First-principles data

When a (20-1)-oriented La$_{6}$SbP$_{2}$Te$_{3}$ surface in C2/m (top layer a half-occupied layer of Te, then 3 La) is calculated with r2SCAN+rVV10, the mean tensile surface stress (τ$_{11}$ + τ$_{22}$)/2 is -0.1 N/m.
When a (110)-oriented Y$_{3}$Pd$_{20}$P$_{6}$ surface in Fm-3m (top layer Pd, then Pd$_{2}$P$_{2}$, 4 Pd and Y$_{3}$Pd$_{6}$P$_{2}$) is calculated with DFT-r2SCAN, the mean tensile surface stress (τ$_{11}$ + τ$_{22}$)/2 is 1.7 N/m.